DFT results

LaVGe$_{3}$ (P6$_{3}$/mmc, no. 194) was studied in r2SCAN, where its theoretical density equals 6.86 g cm⁻³, its E$_{compound}$ − E$_{competing}$ phases equals -45 meV/atom, its cohesive energy equals 4.69 eV atom⁻¹ and its total DOS at the Fermi energy equals 0.12 per eV per atom.

Within r2SCAN, LiCaTl (Pnma, no. 62) is found to have a theoretical density of 5.43 g cm⁻³, an E$_{compound}$ − E$_{competing}$ phases of 19 meV/atom, a cohesive energy of 2.28 eV atom⁻¹ and a total DOS at the Fermi energy of 0.51 per eV per atom.

Within r2SCAN, HfTi$_{2}$O$_{3}$ (P$\bar{6}$2m, no. 189) is found to have a theoretical density of 8.17 g cm⁻³, an E$_{compound}$ − E$_{competing}$ phases of 111 meV/atom, a cohesive energy of 6.82 eV atom⁻¹ and a total DOS at the Fermi energy of 0.07 per eV per atom.

UIr2B2C (I4/mmm) was studied in PBE, where its theoretical density equals 14.52 g cm⁻³, its E$_{compound}$ − E$_{competing}$ phases equals 9 meV/atom, its cohesive energy equals 7.32 eV atom⁻¹ and its total DOS at the Fermi energy equals 0.74 per eV per atom.